Within r²SCAN, a Ga vacancy near the interface of Al2SiO5 on GaN(0001) (3.5 Å into the GaN from interface 1, the Ga face, (0001), of GaN against Al2SiO5, at a site bonded to 4 N) (remark: one site in one model; a metastable level in HSE06; includes a wider rearrangement of the stack; the same calculation in HSE06 missed its lab check) is found to have a trap energy E$_{T}$ − E$_{V}$ for the +1/0 transition, with respect to the GaN valence band of 1.28 eV.

Within TASK, a Ga dangling bond (backed by three N) with added NH2 near the interface of SiO2 on the polar faces of GaN (0.7 Å into the GaN from interface 1, the Ga face, (0001), of GaN against SiO2) (remark: one site in one model; a metastable level in HSE06; a lower structure may be missing; the passivant also bonds to other atoms; its depth differs with its charge; the same calculation in HSE06 missed its lab check) is found to have a trap energy E$_{T}$ − E$_{V}$ for the +2/+1 transition, with respect to the GaN valence band of 0.11 eV.

Within TASK, an O vacancy with added 2 H near the interface of HfO2 on GaN(0001) (0.8 Å into the amorphous HfO2 from interface 1, the Ga face, (0001), of GaN against HfO2) (remark: one site in one model; a metastable level in HSE06; the passivant doesn't stay bonded at the defect; includes a wider rearrangement of the stack; the same calculation in HSE06 missed its lab check) is found to have a trap energy E$_{T}$ − E$_{V}$ for the +4/+3 transition, with respect to the GaN valence band of 1.12 eV and a trap energy E$_{T}$ − E$_{V}$ for the +3/+2 transition, with respect to the GaN valence band of 0.20 eV.

Within HSE, nitrogen vacancy near the Si$_{3}$N$_{4}$/GaN(1-100) interface (site in the amorphous Si$_{3}$N$_{4}$ film, 5.2 Å off interface 2, CN = 3 (Si)) (remark: one site in one model; one charge is only metastable; this method missed its lab check) is found to have a trap energy E$_{T}$ − E$_{V}$ for the +1/0 transition, with respect to the GaN valence band of 3.91 eV, an E$_{CBM}$(GaN) − ε(+1/0) of -0.70 eV, a trap energy E$_{T}$ − E$_{V}$ for the +1/0 transition, with respect to the a-Si$_{3}$N$_{4}$ valence band of 2.99 eV, a CTL (+1/0) depth below the a-Si$_{3}$N$_{4}$ CBM of 1.45 eV, a trap energy E$_{T}$ − E$_{V}$ for the +1/-1 transition, with respect to the GaN valence band of 3.88 eV and an E$_{CBM}$(GaN) − ε(+1/-1) of -0.67 eV.

V_Ga near the interface of pseudomorphic Al$_{0.25}$Ga$_{0.75}$N on GaN(0001) (GaN side of interface 1, the Ga-face (0001) of GaN facing Al$_{0.25}$Ga$_{0.75}$N, 6.2 Å in, 4 N neighbours) was studied in r²SCAN (remark: one site in one model; the defect moves or rebonds away from this site; the same calculation in HSE06 missed its lab check), where its trap energy E$_{T}$ − E$_{V}$ for the +3/0 transition, with respect to the GaN valence band equals 0.12 eV.

an N vacancy with added H and F near the interface of Al2O3 on GaN(0001) (distance from interface 1 1.5 Å, within GaN, (0001) Ga-face in contact with Al$_{2}$O$_{3}$) was studied in r²SCAN (remark: one site in one model; the same calculation in HSE06 missed its lab check), where its trap energy E$_{T}$ − E$_{V}$ for the +1/-1 transition, with respect to the GaN valence band equals 2.19 eV.

an Al vacancy near the interface of pseudomorphic Al0.5Ga0.5N on GaN(0001) (1.0 Å into the Al0.5Ga0.5N from interface 2, the N face, (000-1), of GaN against Al0.5Ga0.5N, at a site bonded to 4 N) was studied in HSE (remark: one site in one model; a metastable level; the defect moves or rebonds away from this site; a broken-symmetry spin state; this method missed its lab check), where its trap energy E$_{T}$ − E$_{V}$ for the +2/+1 transition, with respect to the GaN valence band equals 0.67 eV, its E$_{CBM}$(GaN) − ε(+2/+1) equals 2.54 eV, its trap energy E$_{T}$ − E$_{V}$ for the +2/+1 transition, with respect to the Al$_{0.5}$Ga$_{0.5}$N valence band equals 1.04 eV and its E$_{CBM}$(Al$_{0.5}$Ga$_{0.5}$N) − ε(+2/+1) equals 3.11 eV.